The reaction HF(g) → HF(surface, split or whole) on (0001)-oriented α-quartz SiO₂ taken from a bare surface of siloxane bridges to a loading of 7.0 adsorbed HF per nm² (1.44 nm² surface cell) was studied in r²SCAN+rVV10 (remark: not checked against measurements; a rebuilt layer, which a real surface needn't reach), where its mean energy of reaction for building up this coverage from zero equals -1.21 eV and its mean energy change of the reaction on going from 4.9 nm⁻² to this coverage equals -0.74 eV.